Simulation summary

Compound	Case	Functional	Remark	¹⁷O quadrupolar coupling constant C_Q [MHz]
amorphous InGaZnO4	O atom (bonded to 2 In, 1 Ga and 1 Zn; 3.95 Å from the defect) at interstitial H (charge -1; as a hydroxyl; nearest metals Ga at 2.6 Å, Zn at 2.6 Å, Zn at 2.8 Å, In at 2.9 Å and In at 3.1 Å)	LAK on r2SCAN geometries	such values missed their lab check; a learned potential made the glass; metals trap two of the electrons, and in HSE06 such forms are almost never as stable as charge +1	4.11